Compound, Space group, System, Functional, Remark, Result
Ti2W10Al3Cu, "Fmm2, #42", +3% equibiaxial strain in (001), HSE06, -, average volume per atom 15.9 A^3/atom
Ti2SnPtS8, "P2/m, #10", +1% equibiaxial strain in (001), LDA, -, density of states within about 0.4 eV of the Fermi energy 0.268 states/eV per atom
CaMnAl6, "P4/mmm, #123", -, PBEsol+DMFT, -, maximum dynamically screened moment of a d shell in the paramagnetic state 2.318 μB; maximum equal-time d-shell moment 2.713 μB
GeSiC2, R3m, at 1.5 GPa, GFN1-xTB (tight binding), -, average volume per atom 12.5 A^3/atom
Na4K2I5Cl, "C2/m, #12", "+3.6% shear, axes [010] and [001]", PBEsol, -, hole effective mass m_h* harmonically averaged over directions 0.903 m₀; E_strain 1.064 meV per atom; tangential stress 0.280 GPa
HfMn2Ni9, P4/mmm, +1.5% uniaxial strain along [100], PET-OMat-S (machine-learned potential), -, E_strain 1.219 meV per atom; tension-positive uniaxial stress 2.260 GPa
Au3CuIn2, "P3m1, #156", -, PBEsol, -, average volume per atom 18.1 A^3/atom
CdCoC4N4Se4, "I-4, #82", -, MACE-MPA-0 (machine-learned potential), doubtful: it relaxed to a cell whose proportions differ from the given one's by over 8%, E_form 0.18 eV per atom
CaPb2S3, "P-3m1, #164", -, OFR2, -, CBM effective mass 0.25 m₀
Cd2GePbP4, "I-4, #82", -, PBEsol, -, E_form 0.00 eV per atom
Ni2Ge3Si, "Aem2, #39", pressurized to 3 GPa, r2SCAN, -, density of states within about 0.4 eV of the Fermi energy 0.332 states/eV per atom
Ta5Co, "P4/mmm, #123", -, r2SCAN, -, C33 275.4 GPa; C44 59.17 GPa; ν_H 0.388; longitudinal sound velocity v_l (polycrystalline) 4.195 km/s; v_t (polycrystal) 1.794 km/s; Debye temperature from elastic constants 236.1 K
Ta2MnSe4, "C2/m, #12", up-up-down magnetic order, HSE06, -, theoretical bandgap 0.00 eV
Ca2MgNi4Al3, "P-4m2, #115", uniaxially strained by +0.8% along [001], r2SCAN, -, cell length a 4.213 angstrom; c-axis lattice parameter 9.713 angstrom; density 4.046 g/cc; ⟨d_NN⟩ 2.555 angstrom; shortest bond length from Ni to its first coordination sphere 2.376 angstrom; d_max from Ni to its first coordination shell 2.505 angstrom
BaCoGa6, "P4/mmm, #123", pressurized to 10 GPa, PBEsol, -, average volume per atom 17.0 A^3/atom
Lu4NO3, Pm-3m, -, HSE06, -, bulk modulus K 166 GPa
InGa2AlP2N2, "P2, #3", uniaxially strained by +2% along [010], r2SCAN, -, average volume per atom 16.5 A^3/atom
Ta2Co3Ag2, R3m, -, r2SCAN, -, E_form 0.37 eV per atom
C4H12Si, Pnma, at 8 GPa, HSE06+D3, -, theoretical bandgap 7.89 eV
CoPO, "P2_13, #198", -, MGGAC, -, hole effective mass m_h* harmonically averaged over directions 1.867 m₀
La3YIn4, P4/mmm, -, HSE06, -, density of states within about 0.2 eV of the Fermi energy 0.324 states/eV per atom
YSc2SnC, P4/mmm, -, PBEsol, -, lowest zone-center optical phonon frequency (negative if imaginary) 100.7 cm-1
Hg2SeTe, "P-4m2, #115", "P-4m2-type order, 67% pairs of dissimilar atoms", LDA, doubtful: it includes the strain energy of another functional's geometry, total energy with respect to the P-4m2 configuration with 33% unlike-atom pairs 2.839 meV per atom
InSn2, "I4/mmm, #139", -, PBEsol, -, theoretical bandgap 0.00 eV